Computed values

- single copper adatom on two pseudomorphic layers of Ni on Cu(100): DFT (PBEsol) (remark: not checked against measurements; the added element's arrangement is assumed) hopping diffusion barrier in the easiest direction 0.647 eV, barrier for exchange with a surface atom 1.029 eV